First-principles data

KNa2Sb (110) surface [No. 225] by r²SCAN+rVV10 -> surface energy per unit area 0.49 J m-2
Bi3Ti2Zn [No. 115] by r2SCAN -> net spin moment 0.00 μB/atom
Li4CaLa2Al2N6 [C2/m] by HSE06 -> atomic volume 12.7 Å^3/atom
As4Au19P16PbPdTl9 [No. 6] by r2SCAN -> calculated density 10.15 g/cm3, energy above the lowest-energy combination of other phases 23 meV atom⁻¹, E_coh 3.30 eV atom⁻¹, electronic density of states at the Fermi level N(E_F) 0.30 per eV per atom
GaMn4S4Se4 [No. 216] by r²SCAN+rVV10 -> atomic volume 20.3 Å^3/atom
johachidolite AlB3CaO7 by r2SCAN -> net spin moment 0.00 μB/atom
AlTe3Y [No. 36], V_{Te}^0 by HSE06+D3 -> M_tot(with vacancy) − M_tot(pristine) 0.00 μ_B
Hf2Nb5Ga3Al20 [Cmmm], (010) surface, slab: large by RPBE -> RPBE-calculated hydrogen adsorption energy ΔE_H* -0.03 eV, RPBE-calculated nitrogen adsorption energy ΔE_N* -1.05 eV, RPBE adsorption energy difference E_ads(H) − E_ads(N) 1.02 eV
KBa7Ni9Ru3Zn4GeAs15 [Pmm2], (001) surface by r2SCAN -> adsorption energy of CO calculated with the r²SCAN functional -0.21 eV
GeMnO4 (010) surface [No. 65], on: cation by r2SCAN (remark: with the H2O split) -> E_ads(H2O) on a metal or metalloid ion -1.30 eV, adsorption energy difference (H2O minus NH3) at a metal or metalloid cation site 0.13 eV
AcO8TlW2 [No. 82] by r2SCAN -> calculated density 7.85 g/cm3, energy above the lowest-energy combination of other phases 18 meV atom⁻¹, E_coh 6.24 eV atom⁻¹
As4C12CuF31N12 [No. 1] by HSE06+D3 -> net spin moment 0.00 μB/atom